Within PBEsol, intermetallic ZrTiV$_3$Ir in R3m is found to have a ΔE$_f$ of -0.41 eV/atom.

intermetallic V$_4$Ni$_3$Co in P4/mmm was studied in SevenNet-0 (machine-learned potential), where its wavenumber of the lowest-lying optical phonon at the Brillouin zone centre (negative if imaginary) equals 84.53 1/cm.

intermetallic TiRu$_3$ in I4/mmm was studied in TM, where its average volume per atom equals 14.0 Å^3/atom.

Within PBEsol, gold indium antimonide (Au$_2$InSb) in P2$_1$/m (P21/m order with 40% unlike pairs) is found to have an average volume per atom of 21.4 Å^3/atom.

Within HSE06, yttrium uranium oxide (YUO$_4$) in P4/mmm (+2.4% biaxial strain in the (001) plane) (remark: doubtful) is found to have a theoretical VBM–CBM gap of 0.00 eV.

Within WC, intermetallic V$_2$Pd in Cmcm is found to have an electronic DOS in a window of about ±0.4 eV centered on the Fermi energy of 1.104 states/eV per atom.

CoPt2Cu2 in P-3m1 was studied in r2SCAN, where its net spin moment equals 0.49 μB per atom.

lanthanum manganese cobalt phosphide (La$_2$MnCo$_3$P$_4$) in P$\bar{4}$m2 (on the lattice of La2MnIr3P4) was studied in LDA, where its electronic DOS in a window of about ±0.2 eV centered on the Fermi energy equals 0.769 states/eV per atom, its spin polarization near the Fermi level equals 3.32 % and its maximum atom-resolved spin moment equals 2.441 Bohr magnetons.